compound	space group	system	theory	remark	result	measured
B3 beryllium sulfide	-	-	HSE	-	HSE06 bulk modulus 98 GPa; shear modulus (HSE06) 71 GPa; Young's modulus E from the HSE06 hybrid functional 171 GPa	bulk modulus = 105 GPa
Ag$_{2}$HgS$_{2}$SnTe$_{2}$	C2	-	the study of doping limits (r2SCAN+rVV10, against HSE06's band edges)	-	n-type pinning energy below the CBM -0.088 eV; p-type doping limit relative to the valence band maximum 0.20 eV	-
GaMoO$_{6}$Sr$_{2}$	I4/m	-	r2SCAN+U	-	magnetization M 0.0 μ_B/atom	-
ScGaO3	P63cm	neutral O vacancy	HSE	-	net moment change per monovacancy (ΔM$_{vac}$) 0.00 μ_B	-
Hf$_{4}$N$_{6}$Y (130)	Cmcm	-	the study of adsorption in HSE06 (starting from r2SCAN's structures)	-	CO adsorption energy (HSE06) -1.559 eV	-
SrLaGa3O7	Cmm2	-	r2SCAN+U ΔSCF, scaled to measurement	-	predicted lowest Ce³⁺ 4f → 5d excitation energy 3.52 eV	-
Bi$_{2}$CaMn$_{2}$	P2$_{1}$/m	-	r2SCAN+rVV10	-	atomic volume 26 A^3/atom	-
D03 TaW$_{3}$	-	hydrogen interstitial	r²SCAN	-	H binding energy (one added atom) -0.36 eV; effective volume of one added hydrogen atom 3.1 Å3; M$_{tot}$(host cell + one H atom) − M$_{tot}$(host cell) 0.00 μ_B	-
Sc4AsTe3	P63/mmc	(10-10) surface	r²SCAN	on (10−10), next to Sc	r²SCAN barrier height ΔE‡ for dissociating adsorbed NH$_{3}$ 1.12 eV; r2SCAN saddle-point energy for NH$_{3}$ dissociation -0.046 eV; r2SCAN final-state (FS) energy of NH$_{3}$ split into neighbouring adsorbates -1.33 eV	-
C$_{3}$Nb$_{2}$Ti	C2/m	Br in dilute solid solution	r²SCAN	-	ΔH$_{sol}$(Br on C site) 3.54 eV; enthalpy of solution of Br substituting for C at the solubility limit 4.81 eV; relaxation volume of Br on the C site 15.8 Å3	-
MgN$_{5}$Ti$_{4}$ (001)	I4/m	-	r²SCAN	on (001), next to N and Ti	activation barrier E$_{a}$ for dissociative adsorption of N$_{2}$(g) calculated with the r2SCAN functional 3.81 eV; r²SCAN barrier height ΔE‡ for dissociating adsorbed N$_{2}$ 4.04 eV; r2SCAN saddle-point energy for N$_{2}$ dissociation 3.807 eV; r2SCAN final-state (FS) energy of N$_{2}$ split into neighbouring adsorbates 2.55 eV	-
In$_{3}$Rh$_{4}$Sc (001)	I4/mmm	-	DFT-LDA	-	surface energy per unit area 1.9 J/m^2	-
O$_{4}$S$_{5}$U$_{5}$	I4/mmm	-	GGA-PBEsol	-	crystal density 9.95 g/cm³; signed distance to the hull of all other phases (positive above) 40 meV per atom; density of states at the Fermi level 1.91 per eV per atom	-
LiYS2	R-3m	-	r²SCAN	-	ε$_{elec}$ from r2SCAN 5.36	-
Co4Ga3Ge	R3	-	r²SCAN	-	equilibrium crystal shape (ECS) elongation 1.07; flatness of the Wulff construction 1; average surface energy of the equilibrium crystal shape 1.621 J/m^2; formation energy of a 5-nanometer particle 0.037 eV atom⁻¹; Wulff shape sphericity Ψ 0.96	-
AgGaS$_{3}$Zn	I-42d	-	HSE06+D3	-	atomic volume 20 A^3/atom	-
ordered In$_{1.5}$Al$_{0.5}$O$_{3}$	R-3	-	the study of doping limits (r2SCAN+rVV10, against HSE06's band edges)	-	n-type pinning energy below the CBM -1.40 eV; p-type doping limit relative to the valence band maximum 0.83 eV	-
Sc4AgAlSi4	P4/m	(110) surface	r²SCAN	-	surface energy per unit area 1.5 J/m^2	-
12R-AlCs$_{2}$F$_{6}$Na	-	-	HSE	-	calculated VBM–CBM gap 9.2 eV	-
Li$_{4}$S$_{8}$Zr$_{3}$	R-3m	neutral sulfur vacancy, in the sulfur-rich limit	r²SCAN	-	formation enthalpy 2.3 eV	-
Bi$_{4}$SSb$_{3}$ (001)	Pm	-	r2SCAN+rVV10	-	surface energy per unit area 0.3 J/m^2	-
Tb2Ti2O7	Fd-3m	-	HSEsol	-	atomic volume 11 A^3/atom	-
H$_{2}$NaO$_{2}$Rb	I4/mcm	-	HSE	-	calculated E$_{g}$^dir 5.53 eV; calculated E$_{g}$ (with SOC) 5.44 eV	-
CoFe$_{4}$Ga$_{2}$ (11-20)	R-3m	-	r²SCAN	on (11−20), nearest to Fe	activation barrier E$_{a}$ for dissociative adsorption of NH$_{3}$(g) calculated with the r2SCAN functional 0.23 eV; r²SCAN barrier height ΔE‡ for dissociating adsorbed NH$_{3}$ 1.00 eV; r2SCAN saddle-point energy for NH$_{3}$ dissociation 0.23 eV	-
CuGe$_{2}$Hf (113)	P4/nmm	-	r²SCAN	-	surface energy per unit area 1.6 J/m^2	-
C$_{3}$Sc$_{2}$Ta$_{2}$	C2/m	-	r²SCAN	-	crystal density 8.56 g/cm³; signed distance to the hull of all other phases (positive above) 42 meV per atom; cohesive energy E$_{c}$ 7.39 eV atom⁻¹; density of states at the Fermi level 0.38 per eV per atom	-
VNiP	Pnma	-	DFT-LDA	-	shear modulus 111 GPa; Young's modulus (Y) 291 GPa	-
Cu8Cd3Sn4MoTe8Se8	Imm2	-	r2SCANh	-	crystal density 5.90 g/cm³; signed distance to the hull of all other phases (positive above) 96 meV per atom	-
CdFeMnPd$_{5}$	P4/mmm	-	r²SCAN	-	magnetization M 0.0 μ_B/atom	-
ordered Mg$_{0.5}$Zn$_{0.5}$S	P-4m2	-	r²SCAN	-	shear modulus 27 GPa; Young's modulus (Y) 70 GPa	-
two-layer pseudowollastonite (calcium metasilicate)	-	(10-1) surface plane	band alignment (HSE06, as a correction to r2SCAN)	-	E$_{CBM}$ − E$_{CBM}$(InP) at the HSE06 level 2.24 eV; HSE06 valence band offset (hole barrier) from InP 2.95 eV; HSE06 barrier min(Φ$_{e}$, Φ$_{h}$) for injection from InP at the most stable surface 2.24 eV	-
Ni$_{7}$Ta$_{2}$ (100)	C2/m	treated as non-magnetic	r²SCAN	-	surface energy per unit area 2.7 J/m^2	-